First-principles data

[RPBE//rev-vdW-DF2] PF3/CoSi2(110), Co/Si-terminated surface, 1.21 nm² of surface per periodic cell (remark: not checked against measurements): adsorption energy per adsorbate averaged over the adlayer, 0.8 per square nanometre, negative if bound = -0.94 eV, adsorption energy per adsorbate averaged over the adlayer, 1.6 per square nanometre, negative if bound = -0.94 eV, adsorption energy per adsorbate averaged over the adlayer, 2.5 per square nanometre, negative if bound = -0.91 eV, adsorption energy per adsorbate averaged over the adlayer, 3.3 per square nanometre, negative if bound = -0.90 eV, adsorption energy per adsorbate averaged over the adlayer, 4.1 per square nanometre, negative if bound = -0.71 eV, adsorption energy per adsorbate averaged over the adlayer, 4.9 per square nanometre, negative if bound = -0.56 eV
[DFT-PBEsol] cubic Pt in Fm-3m (remark: not checked against measurements): bulk ballistic conductance per unit area along [110] at 300 K = 2.14 ×10¹⁵ S/m²
[DFT-PBEsol] interstitial H at the asymmetric 52.2° grain boundary (3 -4 0)/(2 -11 10) (Σ75) in fcc Cu, site ranked 3 of 151 from the most stable by a learned potential, 1.04 solute atoms per nm² (remark: not checked against measurements; may depend on the cell's size): solute energy relative to that at its most favourable site in bulk Cu (negative values indicate a segregation tendency) = -0.20 eV
[DFT-r2SCAN] amorphous In-Ga-Zn oxide (In:Ga:Zn = 2:1:1), In atom (neighbours O at 2.12, 2.16, 2.17 and 2.26 Å; nearest metal In at 3.16 Å; 1.87 Å from the defect) with the most spin in its sphere at an O vacancy (charge +1; the missing O was bonded to 2 In and 1 Ga; nearest metals In at 1.9 Å, Ga at 2.2 Å, In at 2.2 Å, Zn at 3.8 Å and In at 3.9 Å) (remark: not checked against measurements; a learned potential made the glass; this method's Ga and In couplings were 30 to 70% too small in two measured radicals; the isotropic part lacks core polarization; this form is never the stable one in HSE06): A_iso(¹¹⁵In) = 3546 MHz, ¹¹⁵In A-tensor principal value (smallest by absolute value) = 3445 MHz, second-strongest principal hyperfine coupling to the indium-115 nucleus = 3449 MHz, largest-magnitude principal value of the ¹¹⁵In hyperfine tensor = 3742 MHz
[LAK + Landauer transport] Ag-for-Ni substitution at the (110) twin boundary of MnP-structure NiSi, 2.94 at/nm² of solute (remark: the same calculation in r2SCAN missed its lab check on pure metals' clean boundaries; may not be converged): ΔγGB (specific resistance change from the clean GB) = 0.030 fΩ m², ASR (area-specific resistance) = 1.21 fΩ m², mean reflection coefficient for electrons = 42.1 %, ballistic Landauer conductance per unit area = 0.3469 ×10¹⁵ S/m²
[r²SCAN+rVV10] non-crystalline SiCN hydrogenated to 39 at.% H (cell formula Si36N22C28H54), reaction Si-CH3 + H2 → Si-H + CH4 of one molecule with one Si-CH3 bond, single site chosen for a low-energy transition state: bond length 1.86 Å, Si under attack with 3 N and 1 C neighbors, departing C with 3 H and 1 Si neighbors and angles to the bond of 109°, 112° and 113° (remark: this method missed its lab check on reaction energies; the glass is a bond-switching model): Gibbs free energy of reaction at 25 °C with the byproduct released to the gas phase and each gas at 1 bar = -0.02 eV, Gibbs free energy of reaction at 400 °C with the byproduct released to the gas phase and each gas at 1 bar = -0.07 eV, Gibbs free energy of reaction at 900 °C with the byproduct released to the gas phase and each gas at 1 bar = -0.08 eV
[B2GP-PLYP-D3(BJ)//ωB97X-D3(BJ)] SiCl2⁺ formation from gas-phase SiHCl2 (e⁻ + SiHCl2 → SiCl2⁺ + H + 2e⁻) (remark: not checked against measurements): thermodynamic threshold energy at 0 K = 11.49 eV
[RPBE//rev-vdW-DF2] splitting of adsorbed CH3O into adsorbed HCHO and one hydrogen adatom on the silicon-terminated (10-11) plane of hexagonal MoSi2 (remark: the surface itself rearranges): Ea from the adsorbed reactant = 1.63 eV
[rev-vdW-DF2//r²SCAN+rVV10] pyrrole adsorbed on α-quartz SiO2(0001) with 9.7 geminal silanols per nm², associative (non-dissociative) adsorption at 0.70 nm⁻² (remark: the same calculation in r2SCAN+rVV10 missed its lab check): adsorption energy (negative if bound) = -0.43 eV
[r²SCAN+rVV10] amorphous Al2O3 with 7.2 F per nm², ligand transfer F* + Al(CH3)3 → CH3* + AlF(CH3)2, which hands CH3 to a top Al atom (originally bonded to 2 O and 2 F), 1.11 nm² cell (remark: one patch of a glass that a learned potential made; the surface is metastable, as it has a lower form): new carbon–aluminum bond length in the product = 1.92 Å
[r²SCAN+rVV10] α-PbO2-type TiO2 with 2 Zn for Ti and 4 Ta for Ti in 12 formula units, lowest arrangement found, stress-free, space group P-1 (remark: not checked against measurements; the α-PbO2-type cell's phonons weren't tested): smallest lattice constant = 4.614 Å, middle value of the three lattice constants = 4.983 Å, length of the longest unit-cell vector = 5.591 Å, Vf.u. = 32.13 Å3, maximum atomic displacement from ideal positions = 0.16 Å
[CCSD(T)//ωB97X-D3(BJ)] gas-phase dissociation Hf(OEt)2 → Hf(OEt) + OEt (remark: not checked against measurements; a structure keeps a stray imaginary mode): bond dissociation energy at 0 K = 5.28 eV
[scalar-relativistic ωB97M-V] Ru + Au system (two neutral atoms in free space), lowest state identified, atoms colliding head-on, vs. initial relative kinetic energy (remark: not checked against measurements): minimum approach distance at an energy of 1000 eV = 0.738 Å, minimum approach distance at an energy of 3000 eV = 0.542 Å
[r²SCAN on r²SCAN+rVV10 geometries] freestanding (112)-oriented tetragonal HfO2 (P42/nmc) thin film with a thickness of 8 cation layers, top and bottom surfaces each with 1 H2O added per 36 Å², Miller indices of the 3.6 × 3.6 × 5.2 Å cell (remark: not checked against measurements; it may have no barrier to the lower form; only metastable): energy with respect to the bulk monoclinic (P21/c) phase and isolated H2O at 0 K = 338.4 meV per cation
[RPBE on r²SCAN geometries] Zn_W substitutional defect in amorphous W2N, average over sites (remark: not checked against measurements; a learned potential made the glass; sites were chosen for an easy hop of the host's atom): binding energy to a neighboring W vacancy (positive = attractive) = 0.08 eV
[DFT-HSE06] diamond cubic Si in Fd-3m, H–O complex (H_i–O_i), charge 0, spin 1/2, about Cs symmetry, nucleus: Si with 1 H at 1.56 Å, 1 O at 1.62 Å and 2 Si at 2.30 Å, 3.02 Å from the atom with the most spin (remark: this charge is never the stable one; probably depends on the cell's size; the isotropic part lacks core polarization): isotropic hyperfine interaction with the ²⁹Si nucleus = -89.8 MHz, axial component b of the ²⁹Si hyperfine tensor (A∥ = a + 2b) = -12.4 MHz